{"formula": "ThZn4", "sg": "#139", "xc": "DFT (r2SCAN)", "G [GPa]": 52.5, "elastic modulus [GPa]": 134, "Poisson ratio (ν)": 0.27, "calculated density [g/cm3]": 8.87, "bulk modulus B [GPa]": 97.6, "universal anisotropic index": 0.54}
{"formula": "CuO8S2Sr", "sg": "#2", "xc": "hybrid DFT (HSE06)", "theoretical Eg [eV]": 4.1}